First-principles data

amorphous multicomponent oxide with In, Ga and Zn cations in a mole ratio of 4:1:1, O atom (bonded to 3 In; 2.83 Å from the defect) at an O vacancy (charge +2; the missing O was bonded to 2 In and 1 Ga; nearest metals In at 2.5 Å, Ga at 2.6 Å, In at 2.6 Å, In at 3.2 Å and In at 3.5 Å) by r²SCAN (remark: such values missed their lab check; a learned potential made the glass) → ¹⁷O quadrupole coupling constant (C_Q) 4.71 MHz, EFG tensor asymmetry 0.63
ordered AlSb0.125As0.875 (F-43m, no. 216), substitutional bismuth impurity at the aluminum site, ordered alloy, 16e, As×4 at 2.48 Å on average by r²SCAN with HSE06 band edges (remark: spin-orbit coupling matters here, and is left out; a charge may not be stable) → (+2/+1) double donor level above the valence band 0.14 eV, (+2/+1) double donor level below the conduction band 1.51 eV
amorphous In-Zn oxide (In:Zn = 1:3), O atom (bonded to 1 In and 3 Zn; 3.40 Å from the defect) at an O vacancy with one H 3.9 Å away (charge -1; as H on metal; the missing O was bonded to 1 In and 3 Zn; the metals nearest to the vacant site are Zn at 1.5 Å, Zn at 1.7 Å, Zn at 1.8 Å, Zn at 2.6 Å and Zn at 2.9 Å) by LAK on r²SCAN geometries (remark: such values missed their lab check; a learned potential made the glass; metals trap two of the electrons, and in HSE06 such forms are almost never as stable as charge +1) → ¹⁷O quadrupole coupling constant (C_Q) -2.30 MHz
HCHO* dissociation into HCO* + H* on the Mo(110) surface at an acac coverage of 2.3 nm⁻², 1.75 nm² cell, acac: acetylacetonate by rev-vdW-DF2 (remark: the layer has a lower arrangement that the search missed) → breaking C-H bond distance at the TS 1.54 Å, absolute value of the transition-state imaginary frequency, frozen slab 958 cm^-1, net Bader charge of the adsorbate at the transition state -1.05 e, ΔE<sub>ZPE</sub>‡ for the forward reaction -0.12 eV
SiH<sub>3</sub>CH<sub>3</sub>(ads) → CH<sub>3</sub>(ads) + SiH<sub>3</sub>(ads) on TaSi<sub>2</sub>(10-12) (Si termination, Ta precoverage 17.7 nm⁻²), slab cell with a surface area of 1.53 nm² by rev-vdW-DF2 (remark: this method missed its lab check on clean surfaces' barriers; the layer has a lower arrangement that the search missed; the barrier may be too high, as the path starts above the reactants' lowest state; the clean surface's value is doubtful) → transition-state destabilisation relative to the clean surface, both energies referenced to the gas (positive = less stable) -2.47 eV
Si on C's site near the interface of SiO2 on the polar faces of 4H-SiC (model 3), 0.5 Å into the 4H-SiC from interface 2, the C face, (000-1), of 4H-SiC against SiO2, at a site bonded to 4 Si, Fermi level at the VBM of 4H-SiC, against Si and graphite by HSE (remark: one site in one model; not converged with the cell's size; not checked against measurements) → formation energy (q = +2) 2.88 eV
amorphous multicomponent oxide with In, Ga and Zn cations in a mole ratio of 3:1:1, O atom (bonded to 2 In, 1 Ga and 1 Zn; 2.64 Å from the defect) at an O vacancy with one H 3.6 Å away (charge -1; as H on metal; the missing O was bonded to 2 In and 1 Zn; the metals nearest to the vacant site are In at 1.6 Å, In at 2.1 Å, In at 2.2 Å, Zn at 2.6 Å and Zn at 3.1 Å) by r²SCAN (remark: not checked against measurements; a learned potential made the glass; it may ionize in a larger cell; metals trap two of the electrons, and in HSE06 such forms are almost never as stable as charge +1; without the cell's charged background, about 0.2 eV higher per unit of positive charge; with the core hole its sign may differ) → initial-state chemical shift of the O 1s binding energy from its mean in the defect-free film -0.28 eV, initial-state O 1s core-level binding energy shift relative to the same atom in the defect-free structure 0.13 eV
initially clean Cu(111) surface with I at a coverage of 4.6 × 10¹⁴ cm⁻², recoil ejection of I from the surface, I recoil perpendicular to and away from the surface, outermost site, 3 I–Cu surface bonds, cell area 0.66 nm², 0 K by r²SCAN molecular dynamics (remark: not checked against measurements) → residual outward E<sub>k</sub> of escaped I (est., E<sub>recoil</sub> = 3.092 eV) 0.02 eV, residual outward E<sub>k</sub> of escaped I (est., E<sub>recoil</sub> = 3.262 eV) 0.20 eV, residual outward E<sub>k</sub> of escaped I (est., E<sub>recoil</sub> = 4.291 eV) 1.24 eV